Computed values

Task: estimate the DFT (r2SCAN) result for Er-doped wurtzite GaN with Er on 50% of cation sites (zero stress, single Ga₂₄Er₂₄N₄₈ SQS, homogeneous polarization switching via the nonpolar h-BN-like phase) (remark: the same calculation in r2SCAN+rVV10 missed its lab check; real films switch at far lower fields).
Answer: intrinsic coercive field from the maximum slope of the switching path, forward 13.6 MV/cm and backward intrinsic coercive field (maximum-slope estimate from the switching path) 13.8 MV/cm

Task: estimate the r2SCAN+rVV10 result for HF-adsorbed α-quartz SiO₂(0001) (0.7 molecules/nm², initially bare with Si–O–Si termination) (cell area 1.44 nm²) (remark: a rebuilt layer, which a real surface needn't reach).
Answer: E_vac(modified) − E_vac(unmodified), each relative to the potential deep in the slab -0.02 eV